OH-terminated amorphous SiO2 (4.1 OH nm⁻²), band of the Si-O stretch of OH bonded to Si (mixed with the Si-O stretch of O bonded to Hf and Si; one mode per cell) at the reacting site before the step (O)2Hf(NEtMe)2* + H2O → (O)2Hf(NEtMe)(OH)* + HNEtMe (earlier: Hf(NEtMe)4 binds at O-H and loses NEtMe as HNEtMe, then the grafted group loses NEtMe as HNEtMe to another O-H), in-plane cell area of 1.5 nm² by r²SCAN+rVV10 (remark: not checked against measurements; one small patch, and a learned potential made the glass) -> infrared intensity per cell for polarization perpendicular to the surface 16 km/mol
CO adsorbed on Rh(100), in-plane cell area 1.16 nm² by RPBE//rev-vdW-DF2 -> mean adsorption energy per adsorbate at 0.9 per nm² (negative values mean binding) -1.66 eV, mean adsorption energy per adsorbate at 3.4 per nm² (negative values mean binding) -1.64 eV, mean adsorption energy per adsorbate at 5.2 per nm² (negative values mean binding) -1.62 eV, mean adsorption energy per adsorbate at 6.9 per nm² (negative values mean binding) -1.59 eV, mean adsorption energy per adsorbate at 8.6 per nm² (negative values mean binding) -1.50 eV, mean adsorption energy per adsorbate at 10.3 per nm² (negative values mean binding) -1.44 eV
fluorinated monoclinic HfO2(-111), with 18.3 F per nm², C atom (bonded to H and 2 C; one of 3 alike) of intact adsorbed MgCp2, coverage 0.76 per nm² by r²SCAN on r²SCAN+rVV10 geometries (remark: the surface is metastable, as it has a lower form; partly dissociated, with a bond stretched by over 18%; a bond of the surface opens) -> Q_Bader of C (ground state) -0.10 e, spread of initial-state C 1s binding-energy shifts over like sites (maximum minus minimum) 0.39 eV
In-Zn-O in the amorphous phase (In:Zn at. ratio 1:3), O atom (bonded to 2 In and 2 Zn; 2.68 Å from the defect) at an O vacancy holding one H (charge +1; as H on metal; the missing O was bonded to 1 In and 3 Zn; nearest metals Zn at 1.8 Å, In at 2.1 Å, Zn at 2.5 Å, Zn at 2.6 Å and Zn at 2.9 Å) by HSE06 on r²SCAN geometries (remark: such values missed their lab check; a learned potential made the glass) -> ¹⁷O QCC (C_Q) 4.17 MHz
gas-phase dissociative ionization e⁻ + MgCl(OSiMe3) → Mg(OSiMe3)⁺ (rearranged) + Cl + 2 e⁻ by CCSD(T)//ωB97X-D3(BJ) (remark: not checked against measurements) -> thermodynamic threshold energy at 0 K 11.83 eV
[MoO(C2H6O7P2)(OH)(H2O)2](aq), distorted octahedral, doublet, ligand bound by 2 phosphoryl O, protonated at alcohol O and phosphoryl O ×2; ligand, in any protonation state: 1-hydroxyethane-1,1-diphosphonate by B3LYP-D4/C-PCM with no outer waters -> harmonic frequency of the highest-energy normal mode 3772 cm^-1
AlN(10-10) surface carrying 13.0 adsorbed chlorine atoms per nm², with no adsorbates beforehand, surface area of 0.93 nm² per cell by r²SCAN+rVV10 (remark: a rebuilt layer, which a real surface needn't reach) -> average Bader charge on added Cl atoms coordinated to 1 Al -0.81 e, ⟨d(Cl–Al)⟩ for added Cl bonded to 1 Al 2.113 angstrom
breaking of the Si-O bond in a cluster model of SiO2, Si(OSiH3)F2-OSiH3, on reaction with F⁻ in the aqueous phase, extra explicit waters: 2, etchant: 1 M, mechanism: associative by DLPNO-CCSD(T)/CBS//B3LYP-D4 plus ωB97M-V/SMD solvation (remark: this method missed its lab check) -> Gibbs energy ΔG of the post-reactive complex relative to the reactants at infinite separation (25 °C) -11.0 kJ/mol
beta-gallia, F_O–Ca_Ga complex, charge +1, spin 1/2, on the O site with 3 Ga at a mean 1.91 Å and the Ga site with 6 O at a mean 2.00 Å, about C1 symmetry, nucleus: F with 2 Ga at 1.90 to 2.18 Å and 1 Ca at 2.24 Å, part of the defect, 3.58 Å from the atom with the most spin by hybrid DFT (HSE06) (remark: in a test radical the isotropic part was over 25% off the all-electron value) -> ¹⁹F isotropic hfc constant -0.43 MHz, axial component b of the fluorine-19 hyperfine interaction (A∥ = a_iso + 2b) 1.26 MHz
gallium(III) arsenide, H_i–O_As complex, charge +2, Cs symmetry, local vibrational mode: the 4th highest of 5 by DFT (r2SCAN) -> harmonic wavenumber ν̃ 347 cm^-1, harmonic vibrational frequency of the deuterated defect (H → D) 340 cm^-1, harmonic wavenumber after ¹⁶O → ¹⁸O isotopic substitution of the defect's oxygen 330 cm^-1
the gas-phase protolysis Ta(OH)Cl4 + H2O → Ta(OH)2Cl3 + HCl by PW6B95-D3(BJ)//ωB97X-D3(BJ) (remark: the same calculation in ωB97M-V missed its lab check on activation energies) -> enthalpy of activation at 298 K (singlet pathway, from separated reactants) 3.8 kJ/mol
Si monovacancy near the interface between Si4O5N2 and Si(001), distance to interface 1: 2.1 Å, within Si, site coordination: 4 Si, Fermi level: Si VBM, reference phase: Si by DFT (r2SCAN) (remark: one site in one model; not checked against measurements) -> E_f (q = +2) 3.86 eV, E_f (q = +1) 3.65 eV, E_f (q = -1) 4.22 eV, E_f (q = -2) 5.36 eV
monoclinic ZrO2 (P21/c), Mn on Zr's site, charge -1, spin 2, about C1 symmetry, nucleus: Zr with 7 O at 2.05 to 2.28 Å, 3.13 Å from the atom with the most spin by hybrid DFT (HSE06) (remark: hardly checked against measurements for such a metal; the isotropic part lacks core polarization) -> Zr-91 spin-dipolar hyperfine constant A_dip (A∥ = A_iso + 2A_dip) -0.43 MHz
protonolysis reaction MoCl4(g) + CH3CH2OH(g) → Mo(CH3CH2O)Cl3(g) + HCl(g) by transition-state theory with Eckart tunneling on ωB97M-V//ωB97X-D3(BJ) (remark: this method missed its lab check on rates; overstated, as the saddle lies below the reactants) -> log10 of the high-pressure-limit rate constant (cm³ molecule⁻¹ s⁻¹) at 100 °C -13.4, log10 of the high-pressure-limit rate constant (cm³ molecule⁻¹ s⁻¹) at 200 °C -13.6, log10 of the high-pressure-limit rate constant (cm³ molecule⁻¹ s⁻¹) at 300 °C -13.7, log10 of the high-pressure-limit rate constant (cm³ molecule⁻¹ s⁻¹) at 400 °C -13.7
clean α-Al2O3(0001) slab, surface O atom (bonded to 5 Al; 2.2 Å below the adsorbate-free surface's top heavy atom; one of 2 alike) beside intact adsorbed SnCl4, adsorbate coverage of 0.73 per nm² by r²SCAN+rVV10 (remark: partly dissociated, with a bond stretched by over 18%; at best metastable, as a reacted form is lower) -> smallest bonded O–Al distance 1.87 angstrom, longest O–Al bond length 2.08 angstrom
amorphous InGaZnO4 with a low mass density of 4.75 g cm⁻³, Zn atom (bonded to 4 O; 3.33 Å from the defect) at interstitial H (charge +1; as a hydroxyl; nearest metals Ga at 2.4 Å, Zn at 2.6 Å, In at 2.7 Å, Ga at 3.2 Å and Zn at 3.3 Å) by DFT (r2SCAN) (remark: not checked against measurements; a learned potential made the glass; includes a lasting rearrangement of the glass; without the cell's charged background, about 0.2 eV higher per unit of positive charge; with the core hole its sign may differ) -> ΔEB(Zn 1s, initial state) with respect to the pristine-film Zn average -0.24 eV, initial-state contribution to the Zn 1s binding energy shift, referenced to the same atom with no defect present -0.08 eV
amorphous InGaZnO_x (In/Ga/Zn molar ratio 4/2/3), Ga atom (neighbours O at 1.82, 1.86 and 1.93 Å; H at 1.56 Å; nearest metal Zn at 2.84 Å; 1.56 Å from the defect) at an O vacancy holding one H (charge -1; as H on metal; the missing O was bonded to 1 In, 1 Ga and 1 Zn; nearest metals Ga at 1.8 Å, Zn at 2.5 Å, In at 2.6 Å, Zn at 3.0 Å and In at 3.5 Å) by LAK on r²SCAN geometries (remark: such values missed their lab check; a learned potential made the glass; it may ionize in a larger cell; metals trap two of the electrons, and in HSE06 such forms are almost never as stable as charge +1; the sign means little, as η is near 1) -> C_Q(⁷¹Ga) 27.3 MHz, quadrupole asymmetry parameter η 0.90
uncovered (110) face of molybdenum, band of the symmetric W-F stretch of F bonded to Mo and W (one mode per cell) at the reacting site before the step WF4* → WF3* + F* (earlier: WF6 dissociates at its bond to F, then the fragment gives F to the face), in-plane cell area of 1.1 nm² by rev-vdW-DF2 (remark: not checked against measurements) -> infrared intensity per cell for polarization perpendicular to the surface 13 km/mol
AlAs:Ge (F-43m, [Ge] = 1.4×10²¹ cm⁻³, 6.25% of the Al sublattice), neutral dopants arranged periodically, fixed undoped r2SCAN cell, without spin-orbit interaction by TASK on r²SCAN geometries (remark: not checked against measurements) -> Ge contribution to the conduction band minimum 8.2 %, spin splitting at the bottom of the conduction band (E_minority − E_majority) 0.067 eV
polar orthorhombic (Pca21) ZrO2 with Ca on 6.25% of the cation sites and W on 6.25% of the cation sites, stress-free, one quasi-random Zr28Ca2W2O64 cell, uniform polarization reversal with the polar and spacer layers swapping roles by DFT (LDA) (remark: not checked against measurements) -> ferroelectric switching barrier 29.5 meV per formula unit, reaction energy of polarization switching, E_final − E_initial, without dopant rearrangement -2.8 meV per formula unit, spontaneous polarization Ps (half the switched charge along c) 56.1 μC cm⁻²
Ga-Zn-O in the amorphous phase (Ga:Zn at. ratio 1:1), O atom (bonded to 2 Ga and 1 Zn; 3.21 Å from the defect) at an O vacancy holding one H (charge +1; as H on metal; the missing O was bonded to 2 Ga and 1 Zn; nearest metals Zn at 1.9 Å, Ga at 2.0 Å, Ga at 3.1 Å, Zn at 3.3 Å and Zn at 3.5 Å) by HSE06 on r²SCAN geometries (remark: such values missed their lab check; a learned potential made the glass) -> ¹⁷O QCC (C_Q) 5.89 MHz
Cu substituting for Si at the coincidence interface of B20 CoSi(001) with Ti-terminated TiN(111), substituting for Si 1.1 Å from the interface plane, one solute atom per 1.15 nm², matched at 6:15 surface cells, rotated by 0°, TiN strained by 1.5% and -2.4% by DFT (r2SCAN) (remark: not checked against measurements; an idealized interface, with no sites tried inside the TiN; r2SCAN probably overstates its magnetism; the host has moments that may be an artifact; the interface was relaxed in a higher electronic state) -> energy of the segregated solute minus that of the solute on a substitutional site in bulk CoSi -0.37 eV
F/Au(100) with 5.9 F atoms nm⁻² adsorbed on the originally clean surface, removal of one surface atom as Au(g), surface area of 1.34 nm² per cell by RPBE//r²SCAN+rVV10 (remark: not checked against measurements; an upper bound) -> lowest-energy removal cost among the sites examined, any ligands taken off the surface 2.50 eV
4H-silicon carbide, N_i–S_C complex, hexagonal C site, spin moment 1 μB in charge state 0 and 0 μB in charge state -1, metastable in charge state -1 by HISS (remark: one charge is never the lowest (negative U)) -> configuration-coordinate difference ΔQ between the q = 0 and q = -1 equilibrium geometries 1.01 amu^½ Å, maximum displacement of any atom between the q = 0 and q = -1 geometries 0.12 angstrom